Simulation summary

O vacancy with added H near the amorphous HfO2/amorphous SiO2 interface, 5.5 Å into the a-SiO2 from interface 1; DFT-r2SCAN (remark: one site in one model; shallow levels aren't counted; the passivant doesn't stay bonded at the defect; its depth differs with its charge); thermodynamically stable charge state with EF at the valence band maximum of amorphous HfO2: 1 e; stable defect charge for the Fermi level at the bottom of the conduction band of amorphous HfO2: -1 e